{"formula": "wurtzite indium mononitride", "case": "H_N defect, in the q = +2 charge state", "xc": "DFT-PBEsol", "d_H–In (3 nearest In) [Å]": 2.26, "separation between hydrogen and its 4th closest neighboring indium atom [Å]": 2.64}
{"formula": "bixbyite diindium trioxide", "sg": "#206", "case": "H_O defect, in the q = +1 charge state", "xc": "DFT-r2SCAN", "distance between H and its nearest In neighbour [Å]": 2.06, "d(H–In) for the 2nd closest In atom [Å]": 2.17, "H–In distance (3rd nearest In atom) [Å]": 2.46, "separation between hydrogen and its 4th closest neighboring indium atom [Å]": 2.51}
{"formula": "zinc-blende indium monophosphide", "case": "H_P defect, defect charge +2, H relaxes away from the ideal site", "xc": "DFT-r2SCAN", "H–In distance for the 2 nearest In atoms among the neighbors of H and of its initial site [Å]": 2.09, "H–In bond-stretching force constant k (2 closest In among the neighbours of H and of its original site) [eV/Å²]": 0.3, "H···In contact distance for the 3rd to 4th closest of the In atoms adjacent to H or to its site before relaxation [Å]": 3.72, "H–In stretching force constant for the 3rd to 4th nearest In among the neighbors of H and of its initial site [eV/Å²]": -0.2}